DFT results

rev-vdW-DF2 gives the band of the umbrella of CH3 bonded to C (mixed with the wag of CH2 bonded to C and N; 4 modes per cell) at the reacting site after the step N-H* + Hf(NEtMe)4 → N-Hf(NEtMe)3* + HNEtMe on AlN(10-10), with one NH2 on each top Al and one H on each top N (0.9 nm² cell) (remark: not checked against measurements; the product may have lower forms) an infrared intensity per cell for polarization perpendicular to the surface of 1.2 km/mol.
r2SCAN+rVV10 predicts that the band of the Si-H stretch of SiH bonded to two Cl and Si (one mode per cell) at the reacting site after the step SiHCl3(g) → SiHCl2* + Cl* (at two bonded surface atoms (bare Si and bare Si)) on otherwise H-passivated (110) surface of Si (1.3 nm² supercell) (remark: not checked against measurements; this method's intensities are noisy on Si and Ge, and weak ones by twofold or more; the product may have lower forms) has an infrared intensity per cell for polarization perpendicular to the surface of 0.1 km/mol.
rev-vdW-DF2 predicts that the band of the Si-O stretch of OH bonded to Si (mixed with the bend of OH bonded to Si; the higher in wavenumber of 2 such; one mode per cell) at the reacting site after the step O-H* + SiMe3Cl → O-SiMe3* + HCl on SiO2 (amorphous, surface OH: 4.1 nm⁻²) (1.5 nm² supercell) (remark: not checked against measurements; one small patch, and a learned potential made the glass; the product may have lower forms) has an infrared intensity per cell for polarization perpendicular to the surface of 110 km/mol.
PBEsol gives the band of the symmetric C-H stretch of CH3 bonded to Si (2 modes per cell) at the reacting site after the step O-H* + SiMe2(NMe2)2 → O-SiMe2(NMe2)* + HNMe2 on hydroxylated α-Al2O3(0001), with 15.3 bridging OH per nm² (1.4 nm² cell) (remark: not checked against measurements; the product may have lower forms) an infrared intensity per cell for polarization perpendicular to the surface of 0.7 km/mol.
r2SCAN+rVV10 gives the band of the symmetric C-H stretch of CH3 bonded to C (one mode per cell) at the reacting site after the step O-H* + ZnEt2 → O-ZnEt* + C2H6 on hydroxylated monoclinic HfO2(-111), with 2.3 terminal OH and 2.3 bridging OH per nm² (1.3 nm² cell) (remark: not checked against measurements; the product may have lower forms) an infrared intensity per cell for polarization perpendicular to the surface of 4.9 km/mol.
PBEsol gives the band of the symmetric As-H stretch of AsH2 bonded to Ge (one mode per cell) at the reacting site after the step AsH3(g) + H* → AsH2* + H2(g) (at a surface Ge atom) on H-terminated Ge(111) (1.2 nm² supercell) (remark: not checked against measurements; the product may have lower forms) an infrared intensity per cell for polarization perpendicular to the surface of 1.3 km/mol.
PBEsol gives the band of the symmetric C-H stretch of CH2 bonded to two C (mixed with the symmetric C-H stretch of CH3 bonded to C; one mode per cell) at the reacting site after the step N-H* + Si(nPr)Cl3 → N-Si(nPr)Cl2* + HCl on β-Si3N4(0001) with surface densities of 6.0 nm⁻² for NH2 and 6.0 nm⁻² for NH (1.5 nm² supercell) (remark: not checked against measurements; the product may have lower forms) an infrared intensity per cell for polarization perpendicular to the surface of 2.7 km/mol.
r2SCAN+rVV10 predicts that the band of the S-H stretch of SH bonded to Zn (mixed with the S-H stretch of SH2 bonded to Zn; the higher in wavenumber of 2 such; one mode per cell) on zinc-blende ZnS(110) slab bearing two intact H2S, one SH and one H for every three surface Zn atoms (1.2 nm² supercell) (remark: not checked against measurements) has an infrared intensity per cell for polarization perpendicular to the surface of 0.1 km/mol.
r2SCAN+rVV10 gives the band of the Si-H stretch of SiH bonded to three C (mixed with the Si-H stretch of SiH3 bonded to C; the lower in wavenumber of 2 such; 2 modes per cell) at the reacting site after the step SiH4(g) → SiH3* + H* (at two bonded surface atoms (bare Si and bare C)) on 4H-SiC(11-20) slab with H atoms on the remaining surface sites (1.1 nm² supercell) (remark: not checked against measurements; the product may have lower forms) an infrared intensity per cell for polarization perpendicular to the surface of 6.3 km/mol.